Formula; Space group; Case; experiment; Theory; Remark; Result
sodium lanthanum titanate (NaLaTi₂O₆); P4/mmm, #123; -; -; GGA-PBEsol; -; "density 5.082 g/cm3; mean NN distance 2.077 angstrom; lattice parameter a 3.851 angstrom; unit-cell edge length c 7.793 angstrom; mean distance d_avg of the 6 nearest atoms from the Ti site 1.941 angstrom"
zincblende niobium(III) nitride; -; -; NbN (phase not stated): density = 8.4 g/cm³ (298 K); r²SCAN; -; "density 6.628 g/cm3; mean NN distance 2.057 angstrom; lattice parameter a 4.750 angstrom; shortest interatomic distance involving Nb 2.057 angstrom"
Mo₂La₃N₃O₄; Immm, #71; -; -; GGA-PBE; -; "density 7.176 g/cm3; mean NN distance 2.155 angstrom; lattice parameter a 4.002 angstrom; lattice parameter b 4.029 angstrom; unit-cell edge length c 20.51 angstrom; mean distance d_avg of the 5 nearest atoms from the Mo site 1.994 angstrom"
SnNiCo₂; Fm-3m, #225; -; -; GGA-PBEsol; -; "density 9.820 g/cm3; mean NN distance 2.531 angstrom; lattice parameter a 5.845 angstrom; mean distance d_avg of the 8 nearest atoms from the Co site 2.531 angstrom"
zincblende cadmium(II) selenide; F-43m, #216; -; density = 5.66 g/cm³ (zinc blende), a = 6.052 Å (cubic); GGA-PBEsol; -; "density 5.628 g/cm3; mean NN distance 2.637 angstrom; lattice parameter a 6.090 angstrom; mean distance d_avg of the 4 nearest atoms from the Cd site 2.637 angstrom"
yttrium(III) nitride (YN); P6₃/mmc, #194; -; YN (Fm-3m): density = 5.9 g/cm³; GGA-PBEsol; -; "density 5.099 g/cm3; mean NN distance 2.303 angstrom; lattice parameter a 3.989 angstrom; unit-cell edge length c 4.864 angstrom; shortest interatomic distance involving Y 2.303 angstrom"
PtRuW₂; Pmm2, #25; -; -; r²SCAN; -; "density 18.35 g/cm3; mean NN distance 2.734 angstrom; lattice parameter a 2.775 angstrom; lattice parameter b 4.468 angstrom; unit-cell edge length c 4.845 angstrom; mean distance d_avg of the 12 nearest atoms from the Ru site 2.770 angstrom"
vanadium(IV) oxide (VO₂); Fm-3m, #225; -; VO2 (P21/c): density = 4.65 g/cm³; LDA; -; "density 5.466 g/cm3; mean NN distance 2.015 angstrom; lattice parameter a 4.654 angstrom; mean distance d_avg of the 8 nearest atoms from the V site 2.015 angstrom"
silver indium ditelluride (AgInTe₂); P-4m2, #115; -; AgInTe2 (chalcopyrite, I-42d): density = 6.05 g/cm³ (298 K); GGA-PBE; -; "density 5.648 g/cm3; mean NN distance 2.821 angstrom; lattice parameter a 4.606 angstrom; unit-cell edge length c 6.623 angstrom; mean distance d_avg of the 4 nearest atoms from the Ag site 2.806 angstrom"
V6OsGe; Pm-3; +1.5% uniaxial strain along [110]; -; GGA-PBE; -; "density 8.627 g/cm3; mean NN distance 2.435 angstrom; minimum first-shell distance around Ge 2.669 angstrom; longest Ge bond length in the first coordination shell 2.705 angstrom; average Poisson strain -0.458 %"
KAlHf2O6; Amm2; -; -; GGA-PBEsol; -; "density 4.857 g/cm3; mean NN distance 1.958 angstrom; lattice parameter a 7.206 angstrom; lattice parameter b 5.669 angstrom; unit-cell edge length c 8.687 angstrom; mean distance d_avg of the 4 nearest atoms from the Hf site 1.960 angstrom"
potassium trifluoroferrate(II) (KFeF₃); Pm-3m, #221; -; a = 4.121 Å (cubic perovskite); GGA-PBEsol; not the ground state; "density 3.702 g/cm3; mean NN distance 2.212 angstrom; lattice parameter a 4.085 angstrom; mean distance d_avg of the 6 nearest atoms from the Fe site 2.042 angstrom"
SbBP₂; R3m, #160; -; -; GGA-PBE; -; "density 4.161 g/cm3; mean NN distance 2.147 angstrom; lattice parameter a 3.437 angstrom; unit-cell edge length c 22.76 angstrom; mean distance d_avg of the 4 nearest atoms from the Sb site 2.769 angstrom"
Ga₄PAs₂Sb; P1, #1; P1 order with 80% unlike pairs; -; GGA-PBEsol; -; "density 5.169 g/cm3; mean NN distance 2.431 angstrom; lattice parameter a 6.998 angstrom; lattice parameter b 8.086 angstrom; unit-cell edge length c 8.087 angstrom"
In3Al3N2Sb4; P3m1; -; -; r²SCAN; -; "density 5.172 g/cm3; mean NN distance 2.353 angstrom; lattice parameter a 4.130 angstrom; unit-cell edge length c 20.44 angstrom; mean distance d_avg of the 4 nearest atoms from the N site 2.294 angstrom"
Mg₅S₂SeTe₂; I-4m2, #119; -; -; GGA-PBE; -; "density 3.089 g/cm3; mean NN distance 2.599 angstrom; lattice parameter a 4.323 angstrom; unit-cell edge length c 29.91 angstrom; mean distance d_avg of the 4 nearest atoms from the Mg site 2.634 angstrom"